{"compound": "Zr2Rh", "space_group": "P6222", "method": "DFT (PBEsol)", "ΔH_f [eV/atom]": -0.6}
{"compound": "BiTaO2F4", "space_group": "I-4m2", "method": "DFT (r2SCAN)", "ΔH_f [eV/atom]": -2.8}
{"compound": "WSeBr4", "space_group": "Cc", "method": "r2SCAN+rVV10", "ΔH_f [eV/atom]": -0.5}
{"compound": "NaCdBi", "space_group": "F-43m", "method": "DFT (r2SCAN)", "ΔH_f [eV/atom]": -0.3}